Calculated properties

Calculations on RbSnCl$_{3}$ (space group Pnma) with r²SCAN+rVV10 yield a volume of 31.4 Å³ per atom. With r²SCAN+rVV10, we obtain for Br6 K2 W1 (space group I4/m, #87) a volume of 30.4 Å³ per atom. With HSE, we obtain for BaCaGe (space group Pnma) a volume of 33.7 Å³ per atom. Calculations on Li2FeF6 (space group C2/m) with r²SCAN+U yield a volume of 9.9 Å³ per atom.